| compound | symmetry | case | theory | remark | result |
|---|---|---|---|---|---|
| hexagonal N6 Ta5 | #193 | Au at the N position | r2SCAN | - | partial charge on gold from Bader analysis -0.42 e; μ(Au) 0 μ_B; Ω_rel 9.5 Å³; shortest gold-nitrogen distance 2.35 Å; shortest gold-tantalum distance 2.59 Å |
| cubic ZrC (zirconium carbide) | #225 | diffusion of interstitial Au | r2SCAN | - | q_Bader(Au) at the transition state -0.38 e; transition-state gold magnetic moment 0 μ_B; relaxation volume at the saddle point 28.9 Å³; closest Au-C contact in the saddle-point configuration 2.01 Å; closest Au-Zr contact in the saddle-point configuration 2.32 Å |
| cubic RuSi (ruthenium monosilicide) | #221 | vacancy-mediated Au diffusion, replacing ruthenium, with a ruthenium-site vacancy as its partner | r2SCAN | - | Bader charge of Au in the lowest-energy configuration -0.94 e; magnetic moment of Au in the lowest-energy state 0 μ_B; defect relaxation volume in the ground state 2.3 Å³; minimum Au-Si distance in the ground state 2.61 Å; minimum Au-Ru distance in the ground state 2.89 Å |
| amorphous HfSiO4 with one added Au atom | - | charge state +1, averaged over the lowest-energy site in each cell | r2SCAN | a learned potential made the glass | Bader partial charge of gold 0.49 e; total spin moment M_tot 0.0 μ_B |
| cubic RhAl (rhodium aluminide) | #221 | vacancy-mediated Au diffusion, replacing aluminum, with an aluminum-site vacancy as its partner | r2SCAN | - | q_Bader(Au) at the transition state -0.27 e; transition-state gold magnetic moment 0 μ_B; relaxation volume at the saddle point 8.0 Å³; closest Au-Rh contact in the saddle-point configuration 2.46 Å |
| hexagonal TaN (tantalum nitride) | #189 | diffusion of interstitial Au | r2SCAN | - | q_Bader(Au) at the transition state -0.91 e; transition-state gold magnetic moment 0 μ_B; relaxation volume at the saddle point 24.9 Å³; closest Au-N contact in the saddle-point configuration 2.12 Å; closest Au-Ta contact in the saddle-point configuration 2.33 Å |